Calculations on Sn₂Ba in P-3m1 with SevenNet-0 (machine-learned potential) (remark: without LO-TO splitting) yield a highest phonon wavenumber at q = 0 (without LO–TO splitting) of 133 1/cm. With HSE06 hybrid DFT, we obtain for NbTi₂Si₂ in P4/mbm (-1.5% uniaxial strain parallel to [110]) (remark: without LO-TO splitting) a highest phonon wavenumber at q = 0 (without LO–TO splitting) of 484 1/cm.